compound  case  theory  remark  result
amorphous InGaZnO4 cooled from the melt at 3 K/ps  O atom (of a hydroxyl; neighbours Ga at 1.97 Å (which has 5 O), In at 2.14 Å (5 O); H at 0.987 Å; 0.99 Å from the defect) at an O vacancy holding two H (charge +2; as one H on metal and a hydroxyl; the missing O was bonded to 3 In and 1 Zn; nearest metals In at 2.1 Å, In at 2.1 Å, In at 2.6 Å, Zn at 2.7 Å and Ga at 3.2 Å)  r²SCAN  such values missed their lab check; a learned potential made the glass  nuclear quadrupole coupling constant C_Q of ¹⁷O -5.44 MHz; electric field gradient asymmetry parameter 0.66
In-Ga-Zn oxide (amorphous, 2:2:1 metal atomic ratio)  O atom (bonded to 2 In and 2 Zn at 1.96 to 2.23 Å), melt-quench model no. 5, without defects  r²SCAN  such values missed their lab check; a learned potential made the glass  nuclear quadrupole coupling constant C_Q of ¹⁷O -1.98 MHz; electric field gradient asymmetry parameter 0.69
In-Ga-Zn oxide (amorphous, 1:1:4 metal atomic ratio)  O atom (bonded to 1 In and 3 Zn at 1.97 to 2.20 Å), melt-quench model no. 1, without defects  r²SCAN with semicore states  such values missed their lab check; a learned potential made the glass  nuclear quadrupole coupling constant C_Q of ¹⁷O 3.31 MHz
In-Ga-Zn oxide (amorphous, 3:1:2 metal atomic ratio)  O atom (bonded to 2 In and 1 Ga; 3.36 Å from the defect) at an O vacancy (charge 0; the missing O was bonded to 1 In, 1 Ga and 2 Zn; nearest metals In at 1.4 Å, Zn at 1.8 Å, Zn at 2.6 Å, Ga at 3.0 Å and Ga at 3.6 Å)  LAK on r²SCAN geometries  such values missed their lab check; a learned potential made the glass  nuclear quadrupole coupling constant C_Q of ¹⁷O 4.74 MHz
indium zinc oxide (amorphous, 1 In per 2 Zn)  O atom (bonded to 1 In and 3 Zn; 3.69 Å from the defect) at an O vacancy holding two H (charge 0; as two H on metals; the missing O was bonded to 2 In and 2 Zn; nearest metals Zn at 1.9 Å, In at 2.1 Å, In at 2.2 Å, Zn at 3.0 Å and Zn at 3.3 Å)  r²SCAN  such values missed their lab check; a learned potential made the glass  nuclear quadrupole coupling constant C_Q of ¹⁷O -3.10 MHz; electric field gradient asymmetry parameter 0.21
non-crystalline Ga2O3  O atom (bonded to 3 Ga; 3.39 Å from the defect) at interstitial H (charge +1; as a hydroxyl; nearest metals Ga at 2.4 Å, Ga at 2.5 Å, Ga at 2.6 Å, Ga at 2.7 Å and Ga at 3.2 Å)  LAK on r²SCAN geometries  such values missed their lab check; a learned potential made the glass  nuclear quadrupole coupling constant C_Q of ¹⁷O 4.23 MHz